BH3 adsorbed on Ru(0001) precovered with 2.5 acac per nm², 1.59 nm² cell, acac: acetylacetonate | rev-vdW-DF2 (remark: this method missed its lab check on clean surfaces; the clean surface's cell may differ in width) | adsorption energy penalty vs. the clean surface (positive = weaker binding) 0.07 eV